Simulation summary

Calculations on a free-standing (100) film of 6 cation layers cut from body-centred tetragonal (P42/mnm) GaN (indexed on a 5.5 × 5.5 × 3.2 Å cell, 2×1 cell, with 2 H2O taken up on each face per 35 Å² cell) with r2SCAN+rVV10 (remark: not checked against measurements) yield a surface stress f_xx (x along the 6.38 Å cell edge, tensile > 0) of 1.39 N/m, a diagonal component of the surface stress tensor perpendicular to the 6.38 Å lattice vector (tension taken as positive) of 1.68 N/m and a magnitude of the shear component of the surface stress along the 6.38 Å axis of 0.00 N/m.